Calculated properties

DFT (r2SCAN) gives Ba2MgAg3Al4 in P-4m2, #115 a resistivity times mean free path along worst axis of 29.7 ×10⁻¹⁶ Ω m².
DFT (r2SCAN) predicts that AlSn4 in P2/c has a resistivity times mean free path along worst axis of 14.7 ×10⁻¹⁶ Ω m².